Formula & Case & Theory & Remark & Harmonic wavenumber [cm⁻¹] \\
\hline
Q³ α-cristobalite SiO$_2$(101) surface (4.9 SiOH nm⁻²) & band of the O-H stretch of OH bonded to Si (one mode per cell) at the reacting site after the step O-MoOCl3* + H2S → O-MoOCl2(SH)* + HCl (earlier: MoOCl4 binds at O-H and loses Cl as HCl), 1.6 nm² cell & DFT-PBEsol & such values missed their lab check in r2SCAN+rVV10; the product may have lower forms & 3712 \\